At the PBEsol ΔSCF on r²SCAN+rVV10 geometries level, an N atom (in H8NSi3; bonded to 3 Si) of reacted trisilylamine (split into H8NSi3 (on Si) and H (on Si)) on Si(100)-p(2×2) (clean, buckled dimers) (coverage 0.85 per nm²) (remark: not checked against measurements; other products may be lower) shows a core-level N 1s binding-energy shift (relative to N bonded to 3 Si in gaseous SiH3(NSi2H6)) of -0.66 eV.
According to r²SCAN+rVV10, EtSH adsorbed on bare NiSi(010), in the setting Pnma, whose b is the shortest axis (coverage 0.89 per nm², intact) (remark: the thin slab distorts; the surface is metastable, as it has a lower form; at best metastable, as a reacted form is lower in r2SCAN+rVV10) has a deformation energy of the surface of 0.12 eV, a deformation energy of the adsorbate of 0.01 eV, an interaction energy of the deformed adsorbate and surface of -1.33 eV and a nonlocal dispersion term of the adsorption energy of -0.31 eV.